First-principles data

## Pd3Ni3Ag2Sn4 (#10), neutral Va_Pd defect (11-fold site), 24 atoms/cell
BEEF-vdW results
density of electronic states g(E) within roughly 0.4 eV on either side of the Fermi level: 0.408 states/eV per atom

## MgAg2TiSe4 (I-4)
DFT-PBEsol results
lowest ω_opt(Γ) (< 0 if imaginary): 22.76 1/cm